Crystal & Symmetry & Method & Remark & Result \\
\hline
BaCa3S4 & P4/mmm & DFT (LDA) & doubtful: it includes the strain energy of another functional's geometry & formation energy -2.22 eV per atom \\
Ni₃HgAlGa & Pmmm, no. 47 & MACE-MPA-0 (machine-learned potential) & - & volume 13.4 Å³ per atom \\